Computed values

[r²SCAN-D4/SMD//B3LYP-D4] aqueous cleavage of the B-N bond of B(OH)2-NHB(NH2)2 (a cluster model of boron nitride) by HF with H3O⁺, associative route in 1 M pre-associated etchant with 3 extra explicit solvent waters (remark: this method missed its lab check): Gibbs energy barrier at 25 °C (largest rise from the reactants or any minimum reached first) = 37.2 kJ/mol, log10 of the Eyring rate per bond in s⁻¹ (25 °C, 1 mol/L of preassociated etchant) = 6.3